Calculations on an O vacancy defect adjacent to Ga-site Ca in monoclinic Ga₂O₃ (charge -1, on the O site with 3 Ga at 1.84 to 1.94 Å and the Ga site with 6 O at 1.94 to 2.07 Å, atom: Ca with 5 O at 2.20 to 2.29 Å, part of the defect) with HSE06 ΔSCF on r²SCAN geometries (remark: such values missed their lab check, which had only other elements) yield a core-level Ca 2p binding-energy shift (relative to Ca on Ga's site at charge -1) of 0.61 eV. With DFT-HSE06, we obtain for W on Hf's site next to a vacancy of O in HfZrO4 (Pc) (polar orthorhombic phase, Hf and Zr in alternate (001) planes, charge +3, spin 1/2, on the O site with 2 Hf and 2 Zr at a mean 2.19 Å, about C1 symmetry, nucleus: O with 1 W at 1.95 Å, 2 Zr at 2.12 to 2.32 Å and 1 Hf at 2.64 Å, 1.95 Å from the atom with the most spin) a principal ¹⁷O hyperfine value (smallest in size) of 8.14 MHz, a principal ¹⁷O hyperfine value (middle in size) of 8.62 MHz, a principal ¹⁷O hyperfine value (largest in size) of -14.8 MHz and a core-polarization part of the isotropic ¹⁷O hyperfine coupling of 3.69 MHz. Calculations on H_i defect in amorphous Sn-Zn oxide, cation ratio Sn:Zn = 2:1 (EF = E_CBM, μ = ½E(H₂)) with DFT-HSE06 (remark: a learned potential made the glass; not checked against measurements; some of its traps are shallow in r2SCAN, and may ionise in a larger cell) yield a standard deviation over sites of the formation energy (charge -1) of 0.59 eV. With RPBE-D3//r²SCAN+rVV10, we obtain for octafluorocyclobutane adsorbed on hydroxylated bixbyite In2O3(111), with 3.4 bridging OH per nm² (coverage 0.56 per nm², intact) (remark: not checked against measurements) an adsorption energy (negative if bound) of -0.31 eV. With HISS, we obtain for an O vacancy with added F near the interface of amorphous HfO2 on amorphous SiO2 (0.8 Å into the amorphous SiO2 from interface 1) (remark: one site in one model; not checked against measurements) a passivation reaction energy (negative if exothermic) exchanging atoms with F2 molecules (Fermi level at mid-gap of amorphous HfO2) of -4.59 eV and a passivation reaction energy (negative if exothermic) from HF, releasing 1/2 H2 (Fermi level at mid-gap of amorphous HfO2) of -1.55 eV. With harmonic transition-state theory on r²SCAN+rVV10//rev-vdW-DF2, we obtain for the reaction Pt(CH2)(CH3)(cod)* → Pt(CH3)(cod)* + CH2* on Pt(111) (cod: 1,5-cyclooctadiene) (remark: the same calculation in rev-vdW-DF2 missed its lab check on barriers; an adsorbate's ring lies on the surface, and has nearly left its metal) a log10 of the forward rate constant in s⁻¹ (200 °C) of 8.0, a log10 of the forward rate constant in s⁻¹ (300 °C) of 9.0 and a log10 of the forward rate constant in s⁻¹ (400 °C) of 9.7. With ωB97M-V/SMD//B3LYP-D4, we obtain for the intermediate in the aqueous cleavage of the Ge-O bond of Ge(GeH3)(OH)2-OGeH3 (a cluster model of germanium's native oxide) by water (3 further explicit waters, in pure water, associative path; at this point: adduct) a Ge-O Wiberg bond order (bond to the leaving group) of 0.21, an intrinsic atomic orbital charge on the central Ge of 1.32 e and an intrinsic atomic orbital charge on the leaving O of -0.83 e. With DFT-r2SCAN, we obtain for an O atom (bonded to 3 In; 3.44 Å from the defect) at an O vacancy (charge 0; the missing O was bonded to 3 In; nearest metals In at 1.7 Å, In at 2.1 Å, In at 3.4 Å, In at 3.6 Å and In at 3.8 Å) in amorphous indium-zinc oxide (2:1 In:Zn) (remark: such values missed their lab check; a learned potential made the glass; it may ionize in a larger cell) a quadrupole coupling C_Q of ¹⁷O of 4.41 MHz and a field-gradient asymmetry η of 0.63. Calculations on an ordered monolayer of the carboxylic acid C12H22O2 (R-COOH → RCOO* + ½ H2, R = undec-10-enyl) on bare Ag(111) (5.56 molecules per nm², 2 per cell) with rev-vdW-DF2 (remark: this kind of calculation missed its lab check) yield a monolayer thickness (from the uncoated surface's top atom to the molecules', not counting H) of 15.1 Å. Calculations on a monovacancy adjacent to substitutional vanadium in body-centered cubic Nb (ground-state configuration along the migration path) with RPBE (remark: the same calculation in PBEsol missed its lab check) yield a relaxation volume of -12.4 Å³. Calculations on the reaction Ir(C2H4)2(acac)* → Ir(C2H4)2* + acac* on Ir(211) precovered with 7.7 CO per nm² (1.82 nm² cell, acac: acetylacetonate) with rev-vdW-DF2 (remark: this method missed its lab check on clean surfaces' barriers; the barrier may be too high, as the path starts above the reactants' lowest state; DFT didn't follow the whole path) yield an activation barrier from the adsorbed reactant of 0.40 eV and an energy of the transition state relative to the gas-phase reactant of -0.53 eV. Calculations on the ligand transfer Cl* + HBr → Br* + HCl, which hands Br to a top Hf atom (originally bonded to 4 O and 3 Cl) on chlorinated monoclinic HfO2(-111), with 9.2 Cl per nm² (1.31 nm² cell) with transition-state theory on HSE06-D3(BJ)//r²SCAN+rVV10 (remark: r2SCAN+rVV10 missed its lab check on barriers; a lower path may exist; includes the strain of a crowded layer) yield a log10 of the rate of crossing the barrier in s⁻¹ (from the gas at 1 Torr, per free site, 150 °C) of -12.4, a log10 of the rate of crossing the barrier in s⁻¹ (from the gas at 1 Torr, per free site, 250 °C) of -9.6, a log10 of the rate of crossing the barrier in s⁻¹ (from the gas at 1 Torr, per free site, 350 °C) of -7.7, a log10 of the rate constant of crossing the barrier in s⁻¹ (from the adsorbed state, 150 °C) of -6.0, a log10 of the rate constant of crossing the barrier in s⁻¹ (from the adsorbed state, 250 °C) of -2.6 and a log10 of the rate constant of crossing the barrier in s⁻¹ (from the adsorbed state, 350 °C) of -0.4. Calculations on a Ti atom (in C9H21O3Ti; bonded to 3 O, and to O of the surface) of the adsorbed product of the step O-SiMe3* + Ti(OiPr)4 → O-Ti(OiPr)3* + SiMe3(OiPr) (earlier: SiMe3(NMe2) binds at O-H and loses NMe2 as HNMe2) on α-cristobalite SiO2(101) with 4.9 single silanols per nm² (coverage 0.61 per nm²) with r²SCAN+rVV10 (remark: the product may have lower forms) yield a shortest bond length Ti-O of 1.78 Å, a longest bond length Ti-O of 1.83 Å, a bond length Ti-O (to the surface) of 1.82 Å and a height above the adsorbate-free surface's top heavy atom of 1.4 Å. With DFT-HSE06, we obtain for Cu on Zn's site next to a vacancy of O in wurtzite ZnO (P63mc) (charge 0, spin 1/2, about Cs symmetry, nucleus: Zn with 4 O at 1.96 to 2.00 Å, 3.19 Å from the atom with the most spin) (remark: this charge is never the stable one; the isotropic part lacks core polarization) an isotropic ⁶⁷Zn hyperfine coupling a of -1.42 MHz and an axial ⁶⁷Zn hyperfine coupling b (A∥ = a + 2b) of -0.38 MHz. With DFT-r2SCAN, we obtain for a Ga atom (with a share of the trapped electrons; neighbours O at 1.91, 1.92 and 1.94 Å; nearest metal In at 2.69 Å; 1.72 Å from the defect) at an O vacancy holding one H (charge -1; as H on metal; the missing O was bonded to 3 In and 1 Ga; nearest metals In at 1.6 Å, Ga at 1.7 Å, In at 2.4 Å, In at 2.4 Å and Ga at 3.6 Å) in amorphous indium-gallium oxide (1:1 In:Ga) (remark: a learned potential made the glass; metals trap two of the electrons, and in HSE06 such forms are almost never as stable as charge +1) a gain of s electrons in the atom's sphere (relative to the same atom without the defect) of 0.09. With HISS, we obtain for O at an interstitial site in a-InGaZnO₄ (at a site where it rests at charge 0 as a peroxide ion, with O bonded to Ga at 1.86 Å, and O bonded to Zn at 2.01 Å, In at 2.15 Å) (remark: a learned potential made the glass; not checked against measurements, and a related check on crystals missed; a single hole may be bound too weakly; one site in one model; includes a lasting rearrangement of the glass; a lower form of another sort isn't counted) a transition level below conduction band (-1/-2) of 2.17 eV and a transition level above valence band (-1/-2) of 1.29 eV. Calculations on the reaction H2O(g) → O(surface) + H2(g) on dimerized Ge(100)-(2×1) surface with one H per dimer atom, after 0.8 O/nm² are adsorbed (simulation cell with a 1.28 nm² cross-section parallel to the surface) with HSE06//r²SCAN+rVV10 (remark: r2SCAN+rVV10 missed its lab check on metals) yield a mean reaction energy (from zero up to this coverage) of 0.19 eV. With ωB97M-V//ωB97X-D3(BJ), we obtain for the gas-phase ligand exchange Cu(iPr-amd) + Al(N(CH3)2)3 → Cu(N(CH3)2) + Al(N(CH3)2)2(iPr-amd) (iPr-amd: N,N'-diisopropylacetamidinate) (remark: not checked against measurements) a reaction enthalpy at 298 K of -23.1 kJ/mol, a Gibbs energy of reaction at 100 °C and 1 bar of -25.8 kJ/mol, a Gibbs energy of reaction at 200 °C and 1 bar of -26.0 kJ/mol, a Gibbs energy of reaction at 300 °C and 1 bar of -26.0 kJ/mol and a Gibbs energy of reaction at 400 °C and 1 bar of -26.0 kJ/mol. Calculations on O at the Σ5 (001) twist grain boundary in fcc Rh (most stable interstitial site, one solute atom per 0.72 nm²) with DFT-r2SCAN (remark: this method missed its lab check) yield a segregation energy from an interstitial site in bulk Rh (negative if bound) of -1.34 eV. With RPBE + transition-state theory with r²SCAN vibrations, we obtain for a Si vacancy defect in MoSi₂ (No. 139) (remark: the same calculation in r2SCAN missed its lab check on diffusion in compounds) a log10 of the defect's own diffusion coefficient in cm²/s at 300 °C (in the basal plane) of -6.7. Calculations on an O vacancy near the interface of HfO2 on GaAs(110) (4.2 Å into the amorphous HfO2 from interface 1, the upper (110) face of GaAs against HfO2, at a site bonded to 4 Hf) with HISS (remark: one site in one model; one charge is only metastable; the defect moves or rebonds away from this site; not converged with the cell's size; a lower structure may be missing; the same calculation in HSE06 missed its lab check) yield a transition level above valence band of GaAs (+2/+1) of 2.95 eV. With r²SCAN + T-matrix and Boltzmann transport, we obtain for In-site K in zinc-blende InP (q = -2, K relaxed off-site, no electron–phonon scattering, defect density 1e20 cm⁻³) (remark: this method missed its lab check on dopants that give free carriers; the defect's scattering is probably a little low) a lattice thermal conductivity at 200 K of 21.3 W/(m K), a lattice thermal conductivity at 400 K of 13.0 W/(m K) and a lattice thermal conductivity at 600 K of 9.43 W/(m K). With ωB97X-D3(BJ), we obtain for the ligand redistribution SiH₃OCH₃(g) + BH₃(g) → SiH₄(g) + BH₂OCH₃(g) an activation entropy at 298 K and 1 bar (from separated reactants, singlet path) of -155.1 J/(mol K) and a zero-point contribution to the activation enthalpy (from separated reactants, singlet path) of 15.8 kJ/mol. With DFT-r2SCAN, we obtain for AlSb (No. 216) (stretched along [110], otherwise unconstrained) a strain energy (at 30% tensile strain) of 380.4 meV/atom.